First-principles data

formula & space group & system & method & work function φ [eV] & expt. \\
\hline
hexagonal BaHgSn(10$\bar{1}$1) surface & P6$_3$/mmc, #194 & - & r2SCAN meta-GGA & 2.59 & - \\
Ti2V2AlC3 & P63/mmc & (10-12) surface & r2SCAN meta-GGA & 3.77 & - \\
orthorhombic Fe$_3$Pt(114) surface & Immm, #71 & - & r2SCAN meta-GGA & 4.42 & - \\
rhombohedral Ca$_2$Rh$_3$Sb(0001) surface & R$\bar{3}$m, #166 & - & r2SCAN meta-GGA & 3.03 & - \\
omega-phase Zr(30$\bar{3}$1) surface & - & - & r2SCAN+D4 & 3.24 & Zr (P63/mmc): work function 3.93 eV (mean of literature values) \\
Bi2GaO5 & C2/c & (001) surface & r2SCAN meta-GGA & 5.64 & - \\
Na4Pd2O & C2/c & (010) surface & DFT (PBEsol) & 2.31 & - \\
TiVC2 & Pmmn & (010) surface & r2SCAN meta-GGA & 4.09 & - \\
LiHf3N4 & I4/mmm & (100) surface & r2SCAN meta-GGA & 2.69 & - \\
cubic VW$_3$(210) surface & Pm$\bar{3}$n, #223 & - & r2SCAN meta-GGA & 4.35 & - \\
SrZn2Sb2 & P4/nmm & (103) surface & r2SCAN+rVV10 & 3.86 & - \\
ScRh2In & P63/mmc & (10-12) surface & r2SCAN meta-GGA & 4.17 & - \\
L12 Ni$_3$Si(110) surface & - & no spin & r2SCAN meta-GGA & 4.78 & - \\
orthorhombic SrLaRu$_2$O$_6$(010) surface & Pmn2$_1$, #31 & - & r2SCAN meta-GGA & 4.32 & - \\
tetragonal Pd$_5$AgHg$_2$(112) surface & P4/mmm, #123 & - & r2SCAN meta-GGA & 4.74 & - \\
V2Cr2SiB6 & Cmmm & (010) surface, no spin & r2SCAN meta-GGA & 4.82 & - \\